First-principles data

Within r2SCANh, HoAg8Al7O16 in P-3m1, trigonal is found to have a density of 6.61 g/cm³ and an energy above competing phases of 73 meV/atom. Within r²SCAN, ZrV3C in Pnma, orthorhombic is found to have a net magnetic moment of 0.00 μB/atom. Within the study of doping limits (r2SCAN, against HSE06's band edges), CuCd2GaS4 in I-42m is found to have a n-type doping limit below the conduction-band bottom of 0.15 eV, a p-type doping limit above the valence-band top of 0.53 eV and a lower doping limit of 0.15 eV. Within r²SCAN, LaPtAl in Pnma, orthorhombic is found to have a formation energy of -1.13 eV/atom.